Calculated properties

Compound	Space group	Theory	Remark	ΔEf [eV/atom]
vacancy-ordered double perovskite Rb2SnBr6	Fm-3m	LDA	doubtful: it includes the strain energy of another functional's geometry	-1.5
Sr2ScBiO6	C2/c, monoclinic	SevenNet-l3i5+D3(BJ) (machine-learned potential)	-	-2.5
Mo3CrS4Se4	P3m1, trigonal	PBE	doubtful: it includes the strain energy of another functional's geometry	-0.7
TiYTa2O8	C2, monoclinic	SevenNet-l3i5 (machine-learned potential)	-	-3.0
AuScHg2	Fm-3m	PBE	-	-0.3
PbSi5C6	P3m1, trigonal	PBEsol	-	0.2
SnGeO2	P4/nmm	WC	doubtful: it includes the strain energy of another functional's geometry	-1.2
NbWCo4	P-6m2, hexagonal	PET-OMat-S (machine-learned potential)	-	-0.1
AuGaCl4	C2/m	PBE+D3(BJ)	-	-0.7
TiSiC2	P3m1	PBEsol	doubtful: it includes the strain energy of another functional's geometry	-0.1
Sb4Se3Te3	P-1, triclinic	PET-OMat-S+D3(BJ) (machine-learned potential)	-	-0.2
Co8Ge5Si3	R3, rhombohedral	SevenNet-0 (machine-learned potential)	-	-0.4
Rb7VPAs3	Pmn21, orthorhombic	PBE	-	-0.4
IrPtNi2Si4	Pm, monoclinic	PBEsol	-	-0.7
TiPtS4	P2/m, monoclinic	LDA	-	-1.0
Sr2ZrSnO6	I4/m	LDA	doubtful: it includes the strain energy of another functional's geometry	-3.2
Al4C2TeSe	R3m, rhombohedral	PET-OMAD-S (machine-learned potential)	-	-0.1
TiZr3O8	I4/mmm	r2SCAN	-	-3.5
RbLiH2O2	Pm	r2SCAN+D3(BJ)	doubtful: it includes the strain energy of another functional's geometry	-1.5
KLaZr2O6	Amm2	PBEsol	doubtful: it includes the strain energy of another functional's geometry	-3.3
Ga3AsSb2	P3m1, trigonal	BLYP+D3	-	-0.3
HfGe2SiO8	C2/m, monoclinic	vdW-DF2	doubtful: it includes the strain energy of another functional's geometry	-2.2
K2TaNbO6	R3m, rhombohedral	RPBE	-	-2.5
HfGeO4	P-4m2	r2SCAN	-	-2.6